tetragonal Nb2Ni9Ag [P4/mmm, no. 123] | r2SCAN meta-GGA | intraband plasma frequency 2.59 eV | root-mean-square Fermi velocity 3.49 ×10⁵ m/s | product of resistivity and mean free path 27.6 ×10⁻¹⁶ Ω m² | lowest plasma frequency ωp 1.89 eV | largest principal plasma frequency 2.88 eV | resistivity–mean free path product along the best axis 21.8 ×10⁻¹⁶ Ω m²
Tb2CoGe2 [C2/m] | r2SCAN meta-GGA | intraband plasma frequency 1.86 eV | root-mean-square Fermi velocity 2.36 ×10⁵ m/s | product of resistivity and mean free path 36.2 ×10⁻¹⁶ Ω m² | lowest plasma frequency ωp 1.70 eV | largest principal plasma frequency 2.09 eV | resistivity–mean free path product along the best axis 28.3 ×10⁻¹⁶ Ω m²
tetragonal Ca2YSc [P4mm, no. 99] | r2SCAN meta-GGA | intraband plasma frequency 2.16 eV | root-mean-square Fermi velocity 2.57 ×10⁵ m/s | product of resistivity and mean free path 29.3 ×10⁻¹⁶ Ω m² | lowest plasma frequency ωp 1.40 eV | largest principal plasma frequency 2.45 eV | resistivity–mean free path product along the best axis 23.0 ×10⁻¹⁶ Ω m²
rhombohedral MgZr3Ni8 [R3m, no. 160] | r2SCAN meta-GGA | intraband plasma frequency 1.99 eV | root-mean-square Fermi velocity 1.79 ×10⁵ m/s | product of resistivity and mean free path 25.9 ×10⁻¹⁶ Ω m² | lowest plasma frequency ωp 1.74 eV | largest principal plasma frequency 2.11 eV | resistivity–mean free path product along the best axis 23.8 ×10⁻¹⁶ Ω m²
Mn5Rh6Ge [Immm] | r2SCAN meta-GGA | intraband plasma frequency 3.06 eV | root-mean-square Fermi velocity 3.53 ×10⁵ m/s | product of resistivity and mean free path 20.7 ×10⁻¹⁶ Ω m² | lowest plasma frequency ωp 1.70 eV | largest principal plasma frequency 3.78 eV | resistivity–mean free path product along the best axis 14.9 ×10⁻¹⁶ Ω m²
orthorhombic ErCrB4 [Pbam, no. 55] | r2SCAN meta-GGA | intraband plasma frequency 0.72 eV | root-mean-square Fermi velocity 2.35 ×10⁵ m/s | product of resistivity and mean free path 232 ×10⁻¹⁶ Ω m² | lowest plasma frequency ωp 0.61 eV | largest principal plasma frequency 0.78 eV | resistivity–mean free path product along the best axis 191 ×10⁻¹⁶ Ω m²
tetragonal NiSbO4 [I41md, no. 109] | r²SCAN+U | intraband plasma frequency 0.33 eV | root-mean-square Fermi velocity 1.36 ×10⁵ m/s | product of resistivity and mean free path 800 ×10⁻¹⁶ Ω m² | lowest plasma frequency ωp 0.22 eV | largest principal plasma frequency 0.37 eV | resistivity–mean free path product along the best axis 671 ×10⁻¹⁶ Ω m²
cubic MgCo [Fd-3m, no. 227] | r2SCAN meta-GGA | intraband plasma frequency 4.68 eV | root-mean-square Fermi velocity 4.10 ×10⁵ m/s | product of resistivity and mean free path 14.6 ×10⁻¹⁶ Ω m² | current spin polarization 90 %
monoclinic La6Ge2Sb3Te [C2/m, no. 12] | r²SCAN+rVV10 | intraband plasma frequency 2.32 eV | root-mean-square Fermi velocity 3.59 ×10⁵ m/s | product of resistivity and mean free path 35.2 ×10⁻¹⁶ Ω m² | lowest plasma frequency ωp 1.89 eV | largest principal plasma frequency 2.52 eV | resistivity–mean free path product along the best axis 31.1 ×10⁻¹⁶ Ω m²
monoclinic Mg2In5Bi5 [C2/m, no. 12] | r²SCAN+rVV10 | intraband plasma frequency 3.46 eV | root-mean-square Fermi velocity 6.39 ×10⁵ m/s | product of resistivity and mean free path 28.7 ×10⁻¹⁶ Ω m² | lowest plasma frequency ωp 2.54 eV | largest principal plasma frequency 4.01 eV | resistivity–mean free path product along the best axis 21.7 ×10⁻¹⁶ Ω m²
orthorhombic ZrRh [Cmcm, no. 63] | r2SCAN meta-GGA | intraband plasma frequency 4.41 eV | root-mean-square Fermi velocity 4.37 ×10⁵ m/s | product of resistivity and mean free path 11.7 ×10⁻¹⁶ Ω m² | lowest plasma frequency ωp 3.41 eV | largest principal plasma frequency 5.08 eV | resistivity–mean free path product along the best axis 8.99 ×10⁻¹⁶ Ω m²
tetragonal SrPd4SbP2 [P4/mmm, no. 123] | r2SCAN meta-GGA | intraband plasma frequency 4.81 eV | root-mean-square Fermi velocity 6.12 ×10⁵ m/s | product of resistivity and mean free path 13.3 ×10⁻¹⁶ Ω m² | lowest plasma frequency ωp 4.44 eV | largest principal plasma frequency 4.98 eV | resistivity–mean free path product along the best axis 12.6 ×10⁻¹⁶ Ω m²
La3Pt3In8 [C2/m] | r2SCAN meta-GGA | intraband plasma frequency 2.66 eV | root-mean-square Fermi velocity 4.00 ×10⁵ m/s | product of resistivity and mean free path 30.5 ×10⁻¹⁶ Ω m² | lowest plasma frequency ωp 1.91 eV | largest principal plasma frequency 3.61 eV | resistivity–mean free path product along the best axis 16.6 ×10⁻¹⁶ Ω m²
monoclinic Cu8Ga2Al [C2/m, no. 12] | r2SCAN meta-GGA | intraband plasma frequency 7.64 eV | root-mean-square Fermi velocity 10.1 ×10⁵ m/s | product of resistivity and mean free path 8.99 ×10⁻¹⁶ Ω m² | lowest plasma frequency ωp 7.16 eV | largest principal plasma frequency 8.07 eV | resistivity–mean free path product along the best axis 8.40 ×10⁻¹⁶ Ω m²
ScMgZrCu [P4mm] | r2SCAN meta-GGA | intraband plasma frequency 3.88 eV | root-mean-square Fermi velocity 3.41 ×10⁵ m/s | product of resistivity and mean free path 12.5 ×10⁻¹⁶ Ω m² | lowest plasma frequency ωp 3.20 eV | largest principal plasma frequency 4.18 eV | resistivity–mean free path product along the best axis 10.7 ×10⁻¹⁶ Ω m²
tetragonal SrIr4B4 [P42/n, no. 86] | r2SCAN meta-GGA | intraband plasma frequency 2.88 eV | root-mean-square Fermi velocity 2.76 ×10⁵ m/s | product of resistivity and mean free path 19.4 ×10⁻¹⁶ Ω m² | lowest plasma frequency ωp 1.67 eV | largest principal plasma frequency 4.39 eV | resistivity–mean free path product along the best axis 9.77 ×10⁻¹⁶ Ω m²